{"compound": "vapor-phase conversion of AlF3 to Al(CH3N(CH3)NH)F2 by protonolysis with (CH3)2NNH2 (byproduct HF)", "method": "r2SCAN-D4//ωB97X-D3(BJ)", "Δ_rH(298 K) [kJ/mol]": 54.3}
{"compound": "the gas-phase reaction WO2Cl → WOCl + O", "method": "rev-vdW-DF2//PBE0-D3(BJ)", "remark": "not checked against measurements", "Δ_rH(298 K) [kJ/mol]": 744.9}
{"compound": "the gas-phase reaction Ru(hfac)2(CO)2 + H2 → RuH(hfac)(CO)2 + Hhfac", "system": "hfac: hexafluoroacetylacetonato", "method": "ωB97M-V//PBE0-D3(BJ)", "remark": "not checked against measurements", "ΔH_rxn at 298 K [kJ/mol]": 76.7, "Gibbs free energy change of the reaction at 298 K and 1 bar [kJ/mol]": 48, "Gibbs free energy change of the reaction at 500 K and 1 bar [kJ/mol]": 27, "Gibbs free energy change of the reaction at 700 K and 1 bar [kJ/mol]": 7}
{"compound": "gas-phase reaction Ir(acac)(chd) + NH3 → Ir(NH2)(chd) + Hacac", "system": "acac: acetylacetonato, chd: 1,3-cyclohexadiene", "method": "ωB97M(2)//PBE0-D3(BJ)", "remark": "not checked against measurements", "ΔH_rxn at 298 K [kJ/mol]": 112.3}
{"compound": "gas-phase reaction SiBr3I → SiBr3 + I", "method": "RPBE//PBE0-D3(BJ)", "Δ_rH(298 K) [kJ/mol]": 237.8}
{"compound": "gas-phase reaction SiMe3(NMe2) + H2O → SiMe2(NMe2)(OH) + CH4", "method": "PBE0-D3(BJ)", "ΔH_rxn at 298 K [kJ/mol]": -105.7, "entropy of reaction, ΔS_rxn (T = 298 K, P = 1 bar) [J/(mol K)]": -9}
{"compound": "the gas-phase reaction Zr(iPr)Cl3 → ZrHCl3 + propene", "method": "r2SCAN-D4//PBE0-D3(BJ)", "remark": "not checked against measurements", "ΔH_rxn at 298 K [kJ/mol]": 134.5}
{"compound": "the gas-phase ligand exchange TiI4 + SiH2Cl2 → TiHI3 + SiHCl2I", "method": "CCSD(T)//ωB97X-D3(BJ)", "remark": "not checked against measurements", "Δ_rH(298 K) [kJ/mol]": 106.2}
{"compound": "gas-phase reaction B(tBu)Cl2 → BHCl2 + Me2C=CH2", "method": "ωB97M(2)//PBE0-D3(BJ)", "remark": "not checked against measurements", "ΔH_rxn at 298 K [kJ/mol]": 121.0}
{"compound": "the gas-phase reaction Si(CH3)3(OC(CH3)(CHC(CH3)(O))) → Si(CH3)3(OC(CH2)(CHC(CH3)(O))) + H", "method": "PBE0-D3(BJ)", "remark": "not checked against measurements", "Δ_rH(298 K) [kJ/mol]": 359.1, "ΔS_reaction (T = 298 K, P = 1 bar) [J/(mol K)]": 116}
{"compound": "gas-phase protolysis Ru(CH3)Cp(CO)2 + N2H4 → Ru(NH2NH)Cp(CO)2 + CH4", "method": "PBE0-D3(BJ)//ωB97X-D3(BJ)", "remark": "the same calculation in ωB97M-V missed its lab check on transition metals' reaction enthalpies", "Δ_rH(298 K) [kJ/mol]": 2.3}
{"compound": "the gas-phase reaction Zn(C2H5)(acac) → Zn(C2H5)(CH3) + CH3C(O)CHCO", "system": "acac: acetylacetonate", "method": "ωB97M-V//PBE0-D3(BJ)", "remark": "not checked against measurements", "Δ_rH(298 K) [kJ/mol]": 225.5}